Computed values

When CaTaO2N (Pmc21) is calculated with r2SCAN, the maximum thickness-shear electromechanical coupling coefficient k² is 14.3 %, the largest effective e31 of a substrate-clamped film is 2.58 C/m2 and the largest piezoelectric energy harvesting (PEH) figure of merit is 7.8 GPa.
We ran r2SCAN + spin-orbit coupling on mobile holes (h⁺) in Ag2SnTeS2 (No. 36) (remark: The undoped crystal's own electrons and holes change the coefficient by 10 μV/K or more up to 10¹⁸ per cm³ at 600 K and up to 10¹⁹ at 900 K, and the second set's often at heavier doping and lower temperature too. Those values, of which some even have their sign reversed, hang on the gap, and on giving electrons and holes the same relaxation time. r2SCAN usually makes a gap too narrow. HSE06 gives these bands a gap of 1.06 eV) and found that its thermoelectric power at 900 K and a carrier density of 1e+18 cm⁻³ is -140 μV/K, its thermoelectric power at 900 K and a carrier density of 1e+19 cm⁻³ is 382 μV/K, its thermoelectric power at 900 K and a carrier density of 1e+20 cm⁻³ is 323 μV/K and its thermoelectric power at 900 K and a carrier density of 1e+21 cm⁻³ is 147 μV/K.